{"compound": "MnAl6Si2", "space_group": "P-62m, hexagonal", "method": "r2SCAN", "bulk modulus [GPa]": 104}
{"compound": "Ta3TeSe5", "space_group": "Cm", "method": "rVV10", "bulk modulus [GPa]": 42}
{"compound": "ordered HgS0.75Te0.25", "space_group": "Pmn2_1, orthorhombic", "method": "PET-OMat-S (machine-learned potential)", "bulk modulus [GPa]": 44}
{"compound": "Cs2MgBr4", "space_group": "I4/mmm", "method": "LDA", "bulk modulus [GPa]": 23}
{"compound": "CuAlSSe", "space_group": "Cc, monoclinic", "method": "PBEsol", "bulk modulus [GPa]": 82}
{"compound": "Hf6Ga2N", "space_group": "Fm-3m, cubic", "method": "PBEsol", "bulk modulus [GPa]": 143}
{"compound": "Sc4SbTeS2", "space_group": "P2/m", "method": "PBEsol", "bulk modulus [GPa]": 88}
{"compound": "Zr3CoGe2", "space_group": "Pnma", "method": "PBEsol", "bulk modulus [GPa]": 138}
{"compound": "ordered PdPtNi2Si1.5Ge0.5", "space_group": "Pm, monoclinic", "method": "MACE-MPA-0 (machine-learned potential)", "bulk modulus [GPa]": 172}
{"compound": "ordered In3Te1.5Se0.5S2", "space_group": "P1, triclinic", "method": "PET-OMat-S (machine-learned potential)", "bulk modulus [GPa]": 36}
{"compound": "YTaO4", "space_group": "I4_1md, tetragonal", "method": "PBEsol", "bulk modulus [GPa]": 190}
{"compound": "NiCuAl3", "space_group": "R3m, rhombohedral", "method": "SevenNet-0 (machine-learned potential)", "bulk modulus [GPa]": 116}